Computed values

Task: estimate the DFT-r2SCAN result for Sr₇Mg₁₆GaO₂₄ (space group Fmm2) (remark: the magnetic order is undecided).
Answer: net spin moment 0.02 μB per atom

Task: estimate the r2SCAN+rVV10 result for α-MoO₃.
Answer: net spin moment 0.00 μB per atom

Q: What does r2SCAN+U give for Mg2NiO3 (space group C2/m)?
A: The net spin moment is 0.00 μB per atom.

Task: estimate the DFT-r2SCAN result for Zn₃Se₂S (space group Cc).
Answer: net spin moment 0.00 μB per atom

Q: What does DFT-HSE06 give for Ca₃Fe₃SbSi₂O₁₄ (space group P321) (remark: the magnetic order is undecided)?
A: The net spin moment is 0.22 μB per atom.

Task: estimate the r2SCAN+rVV10 result for IrF₃ (space group R3̄c).
Answer: net spin moment 0.00 μB per atom

Task: estimate the DFT-r2SCAN result for Dy₃Co₂In₂ (space group Cmmm) (remark: 4f moments left out).
Answer: net spin moment 0.00 μB per atom

Task: estimate the DFT-r2SCAN result for BiSc₆S₃ (space group P2₁/m).
Answer: net spin moment 0.00 μB per atom

Q: What does DFT-r2SCAN give for La₁₇FeSn₆O₃₆ (space group P1) (remark: the magnetic order is undecided)?
A: The net spin moment is 0.08 μB per atom.

Q: What does DFT-HSE06 give for Sr₃(AsO₄)₂ (space group R3̄m)?
A: The net spin moment is 0.00 μB per atom.

Q: What does r2SCAN+rVV10 give for Ba₂Zr₆BCl₁₇ (space group I4/m)?
A: The net spin moment is 0.00 μB per atom.

Q: What does DFT-r2SCAN give for Ru₃Al₂Ge (space group P3̄m1)?
A: The net spin moment is 0.00 μB per atom.

Q: What does DFT-r2SCAN give for CrIr₅ (space group C2/m)?
A: The net spin moment is 0.00 μB per atom.

Q: What does DFT-r2SCAN give for HoTiTaO₆ (space group P2₁/c) (remark: 4f moments left out)?
A: The net spin moment is 0.00 μB per atom.

Q: What does DFT-HSE06 give for Cu₁₆NbP₁₅N₃₂ (space group I4̄)?
A: The net spin moment is 0.00 μB per atom.

Task: estimate the DFT-r2SCAN result for Sr₄Al₆O₁₃ (space group I4̄3m).
Answer: net spin moment 0.00 μB per atom

Task: estimate the r2SCAN+rVV10 result for ThGe (space group Fm-3m).
Answer: net spin moment 0.00 μB per atom

Q: What does DFT-r2SCAN give for GdMg₂Sn (space group P4/mmm)?
A: The net spin moment is 0.00 μB per atom.

Q: What does r2SCAN+D4 give for PtV₂S₇ (space group C2/m)?
A: The net spin moment is 0.01 μB per atom.

Task: estimate the DFT-r2SCAN result for calcium ferrite-type SrIn₂O₄.
Answer: net spin moment 0.00 μB per atom

Task: estimate the r2SCAN+rVV10 result for SrEu₂Zn (space group P4/mmm).
Answer: net spin moment 0.00 μB per atom

Task: estimate the DFT-r2SCAN result for KBiO₂ (space group C2/c).
Answer: net spin moment 0.00 μB per atom

Task: estimate the DFT-r2SCAN result for Li (space group Fm-3m).
Answer: net spin moment 0.00 μB per atom

Task: estimate the DFT-r2SCAN result for YHf5N6 (space group C2/m).
Answer: net spin moment 0.00 μB per atom

Q: What does r2SCAN+rVV10 give for Hg₂ZnTeS₂ (space group Cmc2₁)?
A: The net spin moment is 0.00 μB per atom.

Q: What does r2SCAN+rVV10 give for α-TiNBr (space group Pmmn)?
A: The net spin moment is 0.00 μB per atom.

Task: estimate the r2SCAN+D4 result for Nd2BC (space group C2/m) (remark: 4f moments left out).
Answer: net spin moment 0.00 μB per atom

Q: What does r2SCAN+rVV10 give for Sc₆Te₂Se (space group Pnma)?
A: The net spin moment is 0.00 μB per atom.

Task: estimate the r2SCAN+rVV10 result for Ca₂AuN (space group Cmcm).
Answer: net spin moment 0.00 μB per atom

Q: What does DFT-r2SCAN give for Sc4Ir7Ge6 (space group Im-3m)?
A: The net spin moment is 0.00 μB per atom.

Task: estimate the DFT-PBEsol result for Y₃Ag₃Ga₈ (space group Immm).
Answer: net spin moment 0.00 μB per atom

Task: estimate the DFT-r2SCAN result for NbCd8Zn7Si16P32 (space group I-4) (remark: the magnetic order is undecided).
Answer: net spin moment 0.02 μB per atom